Within GGA-PBEsol, K2LiI2Br (space group Immm) is found to have a shear modulus (Hill average) of 7.24 GPa, a Young's modulus (Hill average) of 18.67 GPa, a Poisson's ratio (Hill average) of 0.290, a longitudinal speed of sound in a polycrystal of 2.726 km/s and a transverse speed of sound in a polycrystal of 1.483 km/s. AlN₂Sc (space group P4/nmm, No. 129) was studied in GGA-PBEsol, where its shear modulus (Hill average) equals 172.6 GPa, its Young's modulus (Hill average) equals 411.8 GPa, its elastic constant C11 equals 454.3 GPa, its elastic constant C12 equals 57.52 GPa, its elastic constant C13 equals 139.8 GPa and its elastic constant C33 equals 434.5 GPa. B₇N₅P₂ (space group I-4m2, No. 119) was studied in MACE-MPA-0 (machine-learned potential) (remark: doubtful: it relaxed to a cell whose proportions differ from the given one's by over 8%), where its shear modulus (Hill average) equals 172.7 GPa, its Young's modulus (Hill average) equals 432.9 GPa, its elastic constant C11 equals 513.6 GPa, its elastic constant C12 equals 130.3 GPa, its elastic constant C13 equals 215.1 GPa and its elastic constant C33 equals 487.5 GPa. Zr2RuCo3 (space group R-3m) was studied in HISS, where its shear modulus (Hill average) equals 51.25 GPa, its Young's modulus (Hill average) equals 142.0 GPa, its elastic constant C11 equals 311.5 GPa, its elastic constant C12 equals 183.8 GPa, its elastic constant C13 equals 148.3 GPa and its elastic constant C33 equals 278.3 GPa. AlBIn₂Sb₄ (space group Amm2, No. 38) was studied in PET-OMAD-S (machine-learned potential), where its shear modulus (Hill average) equals 24.47 GPa, its Young's modulus (Hill average) equals 63.53 GPa, its Poisson's ratio (Hill average) equals 0.298, its Vickers hardness (empirical estimate) equals 3.695 GPa, its longitudinal speed of sound in a polycrystal equals 3.930 km/s and its transverse speed of sound in a polycrystal equals 2.107 km/s. Within SevenNet-l3i5 (machine-learned potential), Si₄TaTi₃ (space group Pm, No. 6) is found to have a shear modulus (Hill average) of 83.80 GPa, a Young's modulus (Hill average) of 214.3 GPa, a Poisson's ratio (Hill average) of 0.279, a longitudinal speed of sound in a polycrystal of 6.719 km/s, a transverse speed of sound in a polycrystal of 3.723 km/s and an elastic Debye temperature of 500.7 K. Within SevenNet-l3i5+D3(BJ) (machine-learned potential), BaO₈Ta₂Ti (space group C2/m, No. 12) is found to have a shear modulus (Hill average) of 25.22 GPa, a Young's modulus (Hill average) of 62.09 GPa, a Poisson's ratio (Hill average) of 0.231, a longitudinal speed of sound in a polycrystal of 3.587 km/s, a transverse speed of sound in a polycrystal of 2.122 km/s and an elastic Debye temperature of 273.9 K. BeNaSb (space group P-6m2, No. 187) was studied in LDA, where its shear modulus (Hill average) equals 20.27 GPa, its Young's modulus (Hill average) equals 51.67 GPa, its elastic constant C11 equals 130.2 GPa, its elastic constant C12 equals 38.70 GPa, its elastic constant C13 equals 5.62 GPa and its elastic constant C33 equals 44.14 GPa. AsGa₅Sb₄ (space group Imm2, No. 44) was studied in PET-OMAD-S+D3(BJ) (machine-learned potential), where its shear modulus (Hill average) equals 29.25 GPa, its Young's modulus (Hill average) equals 74.79 GPa, its Poisson's ratio (Hill average) equals 0.279, its Vickers hardness (empirical estimate) equals 4.417 GPa, its longitudinal speed of sound in a polycrystal equals 4.071 km/s and its transverse speed of sound in a polycrystal equals 2.256 km/s. Al₄CuPtTi₂ (space group Amm2, No. 38) was studied in PET-MAD-S 1.6 (machine-learned potential), where its shear modulus (Hill average) equals 58.75 GPa, its Young's modulus (Hill average) equals 152.1 GPa, its Poisson's ratio (Hill average) equals 0.294, its longitudinal speed of sound in a polycrystal equals 5.714 km/s, its transverse speed of sound in a polycrystal equals 3.083 km/s and its elastic Debye temperature equals 410.7 K. Within MACE-MPA-0 (machine-learned potential), BaLaO₅Zr₂ (space group P4/mmm, No. 123) is found to have a shear modulus (Hill average) of 54.70 GPa, a Young's modulus (Hill average) of 143.8 GPa, an elastic constant C11 of 282.9 GPa, an elastic constant C12 of 111.4 GPa, an elastic constant C13 of 76.97 GPa and an elastic constant C33 of 146.3 GPa. Within MACE-MPA-0 (machine-learned potential), MgPt₆Si (space group P4/mmm, No. 123) is found to have a shear modulus (Hill average) of 66.99 GPa, a Young's modulus (Hill average) of 181.6 GPa, an elastic constant C11 of 256.3 GPa, an elastic constant C12 of 187.1 GPa, an elastic constant C13 of 179.1 GPa and an elastic constant C33 of 280.4 GPa. CdHgSe₂TeZn (space group Cm, No. 8) was studied in MACE-MPA-0 (machine-learned potential), where its shear modulus (Hill average) equals 15.34 GPa, its Young's modulus (Hill average) equals 41.02 GPa, its highest zone-centre vibration of the computed cell equals 187.5 cm⁻¹, its energy of mixing from Cd2HgSe2Te and Zn2HgSe2Te in the P3m1 structure equals -0.835 meV/atom, its Poisson's ratio (Hill average) equals 0.337 and its longitudinal speed of sound in a polycrystal equals 3.197 km/s. Within GGA-PBEsol, Cu2Ga2SeTe3 (space group C2) is found to have a shear modulus (Hill average) of 27.53 GPa, a Young's modulus (Hill average) of 71.53 GPa, a Poisson's ratio (Hill average) of 0.299, a longitudinal speed of sound in a polycrystal of 4.015 km/s and a transverse speed of sound in a polycrystal of 2.149 km/s. AlAs₅BGa₃ (space group Imm2, No. 44) was studied in PET-OMAD-S (machine-learned potential), where its shear modulus (Hill average) equals 43.91 GPa, its Young's modulus (Hill average) equals 110.1 GPa, its Poisson's ratio (Hill average) equals 0.254, its Vickers hardness (empirical estimate) equals 6.631 GPa, its longitudinal speed of sound in a polycrystal equals 5.169 km/s and its transverse speed of sound in a polycrystal equals 2.970 km/s. CNSi₂Ti₄ (space group P-3m1, No. 164) was studied in PET-MAD-S 1.6 (machine-learned potential), where its shear modulus (Hill average) equals 104.5 GPa, its Young's modulus (Hill average) equals 256.6 GPa, its elastic constant C11 equals 253.6 GPa, its elastic constant C12 equals 79.26 GPa, its elastic constant C13 equals 117.4 GPa and its elastic constant C33 equals 293.0 GPa. Mo₂NiRh (space group Pmmm, No. 47) was studied in PET-OMat-S (machine-learned potential), where its shear modulus (Hill average) equals 108.6 GPa, its Young's modulus (Hill average) equals 283.7 GPa, its Poisson's ratio (Hill average) equals 0.307, its longitudinal speed of sound in a polycrystal equals 6.089 km/s, its transverse speed of sound in a polycrystal equals 3.216 km/s and its elastic Debye temperature equals 444.3 K. AlAsGa₃Sb₃ (space group Pmm2, No. 25) was studied in GGA-PBEsol, where its shear modulus (Hill average) equals 33.09 GPa, its Young's modulus (Hill average) equals 82.99 GPa, its highest zone-centre vibration of the computed cell equals 330.1 cm⁻¹, its energy of mixing from Ga4AsSb3 and Al4AsSb3 in the Pmm2 structure equals -5.891 meV/atom, its Poisson's ratio (Hill average) equals 0.254 and its Vickers hardness (empirical estimate) equals 4.996 GPa. Within r²SCAN, TlPO4 (space group Cmcm) is found to have a shear modulus (Hill average) of 36.88 GPa, a Young's modulus (Hill average) of 95.17 GPa, a Poisson's ratio (Hill average) of 0.290, a longitudinal speed of sound in a polycrystal of 4.443 km/s and a transverse speed of sound in a polycrystal of 2.416 km/s. Within PET-MAD-S 1.6 (machine-learned potential), Al₃CuGe₂Zr₃ (space group P-62m, No. 189) is found to have a shear modulus (Hill average) of 57.18 GPa, a Young's modulus (Hill average) of 148.9 GPa, an elastic constant C11 of 176.0 GPa, an elastic constant C12 of 94.33 GPa, an elastic constant C13 of 95.62 GPa and an elastic constant C33 of 205.8 GPa. AsGa₃InN₃ (space group P3m1, No. 156) was studied in MACE-MPA-0 (machine-learned potential) (remark: doubtful: the cell is unstable against strain in DFT), where its shear modulus (Hill average) equals 19.77 GPa, its Young's modulus (Hill average) equals 50.82 GPa, its elastic constant C11 equals 162.6 GPa, its elastic constant C12 equals 68.84 GPa, its elastic constant C13 equals 6.17 GPa and its elastic constant C33 equals 24.82 GPa. GeNbSiW (space group Pmm2, No. 25) was studied in PET-OMAD-S (machine-learned potential), where its shear modulus (Hill average) equals 64.57 GPa, its Young's modulus (Hill average) equals 173.5 GPa, its Poisson's ratio (Hill average) equals 0.344, its longitudinal speed of sound in a polycrystal equals 5.223 km/s, its transverse speed of sound in a polycrystal equals 2.548 km/s and its elastic Debye temperature equals 339.9 K. Within GGA-PBEsol, Al₂In₂N₃Sb (space group C2, No. 5) is found to have a shear modulus (Hill average) of 47.14 GPa, a Young's modulus (Hill average) of 123.9 GPa, a Poisson's ratio (Hill average) of 0.315, a longitudinal speed of sound in a polycrystal of 5.490 km/s, a transverse speed of sound in a polycrystal of 2.855 km/s and an elastic Debye temperature of 377.0 K. Within SevenNet-l3i5 (machine-learned potential), Al₂LaY (space group Amm2, No. 38) is found to have a shear modulus (Hill average) of 13.48 GPa, a Young's modulus (Hill average) of 37.03 GPa, a Poisson's ratio (Hill average) of 0.373, a longitudinal speed of sound in a polycrystal of 3.959 km/s, a transverse speed of sound in a polycrystal of 1.781 km/s and an elastic Debye temperature of 198.1 K. Pd₅Ti (space group Cmmm, No. 65) was studied in EAM (force field), where its shear modulus (Hill average) equals 37.30 GPa, its Young's modulus (Hill average) equals 103.7 GPa, its Poisson's ratio (Hill average) equals 0.390, its longitudinal speed of sound in a polycrystal equals 4.445 km/s, its transverse speed of sound in a polycrystal equals 1.891 km/s and its elastic Debye temperature equals 255.9 K. Within PET-OMAD-S (machine-learned potential), Ag₂GeMgS₄ (space group I-42m, No. 121) is found to have a shear modulus (Hill average) of 17.45 GPa, a Young's modulus (Hill average) of 47.93 GPa, an elastic constant C11 of 76.40 GPa, an elastic constant C12 of 55.63 GPa, an elastic constant C13 of 55.96 GPa and an elastic constant C33 of 80.03 GPa. CoHf₂V₃ (space group R-3m, No. 166) was studied in MACE-MPA-0 (machine-learned potential), where its shear modulus (Hill average) equals 49.30 GPa, its Young's modulus (Hill average) equals 133.6 GPa, its elastic constant C11 equals 209.3 GPa, its elastic constant C12 equals 118.5 GPa, its elastic constant C13 equals 121.1 GPa and its elastic constant C33 equals 251.7 GPa. Within SevenNet-l3i5 (machine-learned potential), ScWB2 (space group Amm2) is found to have a shear modulus (Hill average) of 111.8 GPa, a Young's modulus (Hill average) of 279.6 GPa, a Poisson's ratio (Hill average) of 0.251, a longitudinal speed of sound in a polycrystal of 6.076 km/s, a transverse speed of sound in a polycrystal of 3.503 km/s and an elastic Debye temperature of 514.3 K. Al₄CuRh₂ (space group P4/mmm, No. 123) was studied in PET-MAD-S 1.6 (machine-learned potential), where its shear modulus (Hill average) equals 50.33 GPa, its Young's modulus (Hill average) equals 134.7 GPa, its elastic constant C11 equals 224.8 GPa, its elastic constant C12 equals 69.44 GPa, its elastic constant C13 equals 118.8 GPa and its elastic constant C33 equals 183.6 GPa. Within rVV10, BrCl₃Lu₂S₄Sc₂ (space group Fmm2, No. 42) is found to have a shear modulus (Hill average) of 20.03 GPa, a Young's modulus (Hill average) of 49.62 GPa, a highest zone-centre vibration of the computed cell of 345.6 cm⁻¹, an energy of mixing from LuScS2Br2 and LuScS2Cl2 in the Pmm2 structure of 3.394 meV/atom and a Poisson's ratio (Hill average) of 0.239. Within PET-OMat-S (machine-learned potential), Cd₃S₄Se₂Sn₃ (space group P3m1, No. 156) is found to have a shear modulus (Hill average) of 20.24 GPa, a Young's modulus (Hill average) of 54.23 GPa, an elastic constant C11 of 82.23 GPa, an elastic constant C12 of 41.99 GPa, an elastic constant C13 of 43.85 GPa and an elastic constant C33 of 83.74 GPa. RuRhP (space group F-43m) was studied in SevenNet-l3i5 (machine-learned potential), where its shear modulus (Hill average) equals 55.54 GPa, its Young's modulus (Hill average) equals 155.3 GPa, its elastic constant C11 equals 401.7 GPa, its elastic constant C12 equals 180.0 GPa, its elastic constant C44 equals 33.60 GPa and its Poisson's ratio (Hill average) equals 0.398.